Computed values

At the HSE06 level, interstitial H near the interface of HfO2/SiO2 on Si(110) (2.7 Å into the amorphous SiO2 from interface 3, the second interface of SiO2 with HfO2, bonded to 1 O at charge +1, bonded to 2 Hf at charge -1) (remark: one site in one model; shallow levels aren't counted; its depth differs with its charge) shows a ground-state charge state in the p-type limit (E$_{F}$ at the Si VBM) of 1 e and a thermodynamically stable charge state for E$_{F}$ at the Si CBM of -1 e.
At the HISS level, a Si dangling bond (backed by three O) near the interface of SiO2 on Si(001) under 1.5% biaxial compression (3.3 Å deep in a-SiO$_{2}$, measured from interface 2) (remark: one site in one model; shallow levels aren't counted) shows a ground-state charge state in the p-type limit (E$_{F}$ at the Si VBM) of 1 e and a thermodynamically stable charge state for E$_{F}$ at the Si CBM of 0.00 e.
According to r2SCAN, interstitial H near the interface of Si3N4 on Si(001) (7.2 Å into the Si from interface 1, bonded to 2 Si at charge +1, bonded to 1 Si at charge -1) (remark: one site in one model; shallow levels aren't counted) has a ground-state charge state in the p-type limit (E$_{F}$ at the Si VBM) of 1 e and a thermodynamically stable charge state for E$_{F}$ at the Si CBM of -1 e.
At the HISS level, a Si dangling bond (backed by three Si, a model of the Pb1 centre) with added O near the interface of Si4O5N2 on Si(001) (1.1 Å into the Si from interface 2) (remark: one site in one model; shallow levels aren't counted; a lower structure may be missing; the passivant also bonds to other atoms; a nearby site is lower; a lower state of another sort isn't counted; includes a wider rearrangement of the stack) shows a ground-state charge state in the p-type limit (E$_{F}$ at the Si VBM) of 1 e and a thermodynamically stable charge state for E$_{F}$ at the Si CBM of -1 e.
At the TASK level, N on Si's site near the interface of Al2O3 on Si(001) (interface 1 (Al$_{2}$O$_{3}$ on the upper Si(001) face), 3.5 Å into the Si) (remark: one site in one model; shallow levels aren't counted; includes a wider rearrangement of the stack) shows a ground-state charge state in the p-type limit (E$_{F}$ at the Si VBM) of 1 e and a thermodynamically stable charge state for E$_{F}$ at the Si CBM of -1 e.